{"formula": "MgSn₅O₆", "sg": "No. 99", "case": "(001) biaxial strain, ε = +2.4%", "xc": "r2SCAN+D3(BJ)", "calculated electronic band gap [eV]": 0.97}
{"formula": "CaFCl", "sg": "No. 194", "case": "uniaxial strain ε = +0.75% along [11̄00]", "xc": "r2SCAN", "calculated electronic band gap [eV]": 6.21}
{"formula": "gallium phosphide (GaP)", "xc": "HSE06", "calculated electronic band gap [eV]": 2.26, "lab value": "band gap 2.26 eV (approximate)"}
{"formula": "ordered MoS₀.₅Te₁.₅", "sg": "No. 156", "case": "(0001) biaxial strain, ε = -1%", "xc": "HSE06", "calculated electronic band gap [eV]": 0.84}
{"formula": "Ag₂PbGeSe₄", "sg": "No. 82", "xc": "HSE06", "calculated electronic band gap [eV]": 1.03}
{"formula": "2H-tin disulfide", "sg": "No. 164", "case": "(0001) biaxial strain, ε = -0.5%", "xc": "GW (G0W0 from PBE)", "calculated electronic band gap [eV]": 2.12, "lab value": "SnS2 (P-3m1): band gap 2.2 eV (n-type)"}
{"formula": "lithium phosphide (Li₃P)", "sg": "No. 225", "xc": "r2SCAN+D3(BJ)", "calculated electronic band gap [eV]": 1.97}
{"formula": "Al5AsSb4", "sg": "R3m", "case": "+2% biaxial strain in the (0001) plane, other dimensions held", "xc": "PBEsol", "calculated electronic band gap [eV]": 0.30}
{"formula": "SnSi2Ge3", "sg": "Cc", "case": "-0.75% biaxial strain in the (001) plane", "xc": "r2SCAN", "calculated electronic band gap [eV]": 0.61}
{"formula": "Li2Ca2AsSb", "sg": "P4mm", "xc": "GW (G0W0 from PBEsol)", "calculated electronic band gap [eV]": 1.59}
{"formula": "TiGeO4", "sg": "Cmmm", "xc": "GW (G0W0 from PBEsol)", "calculated electronic band gap [eV]": 2.81}
{"formula": "ordered PbZr₀.₅Ti₀.₅O₃", "sg": "No. 99", "xc": "SCAN", "calculated electronic band gap [eV]": 2.04}
{"formula": "CoNiGeSi", "sg": "No. 31", "case": "(001) biaxial strain, ε = -1.2%", "xc": "PBEsol", "calculated electronic band gap [eV]": 0.00}
{"formula": "Sr₂ZrSnO₆", "sg": "No. 127", "xc": "HSE06@PBE", "calculated electronic band gap [eV]": 4.26}
{"formula": "Cd3Zn3S5Se", "sg": "Cm", "xc": "GLLB-SC", "calculated electronic band gap [eV]": 2.57}
{"formula": "AlNbO4", "sg": "Pbcn", "case": "-1.2% biaxial strain in the (001) plane", "xc": "PBEsol", "calculated electronic band gap [eV]": 2.78}
{"formula": "Li₅AgCl₆", "sg": "No. 164", "case": "uniaxial strain ε = -3% along [11̄00]", "xc": "r2SCAN", "calculated electronic band gap [eV]": 3.94}
{"formula": "LuSi₂TaO₈", "sg": "No. 82", "xc": "HSE06@PBE", "calculated electronic band gap [eV]": 5.37}
{"formula": "KCuNbN2", "sg": "P-4m2", "case": "on the lattice of KCuVN2", "xc": "PBEsol", "calculated electronic band gap [eV]": 0.00}
{"formula": "WTiSi2", "sg": "Pmc21", "case": "+3% biaxial strain in the (001) plane", "xc": "PBEsol", "calculated electronic band gap [eV]": 0.00}
{"formula": "In2B3P5", "sg": "Fmm2", "case": "at 0.5 GPa", "xc": "rev-vdW-DF2", "calculated electronic band gap [eV]": 0.00}
{"formula": "HfGe2Si3N8", "sg": "C2", "case": "-3% biaxial strain in the (001) plane, other dimensions held", "xc": "rSCAN", "calculated electronic band gap [eV]": 2.49}
{"formula": "SnTiS₄", "sg": "No. 164", "xc": "HSEsol", "calculated electronic band gap [eV]": 0.96}
{"formula": "Mg2InVO6", "sg": "Cc", "xc": "HSEsol", "calculated electronic band gap [eV]": 3.54}